Simulation summary

Q: What does HSE06 give for a neutral palladium antisite on the rhodium site in LaRhPd2Al4 (R-3m, #166) (32-atom cell, from the pure elements) (remark: doubtful: it includes the strain energy of another functional's geometry)?
A: The formation energy E_f is 0.5 eV.

Task: estimate the r2SCAN result for a neutral Pd-on-Al antisite in Pd4In3Al (P4/mmm) (32-atom cell, from the pure elements) (remark: doubtful).
Answer: formation energy E_f 1.3 eV

Q: What does PBEsol give for the neutral aluminum vacancy (site 2 of 5) in Ga3Al5As7Sb (Cm, #8) (32-atom cell, from the pure elements)?
A: The formation energy E_f is 3.0 eV.

Task: estimate the PET-OMAD-S (machine-learned potential) result for a neutral copper antisite on the aluminum site (next to 2 Al, 4 Cu, 3 Nb and 3 Ta) in TaNbCu2Al2 (Amm2, #38) (36-atom cell, from the pure elements).
Answer: formation energy E_f 1.0 eV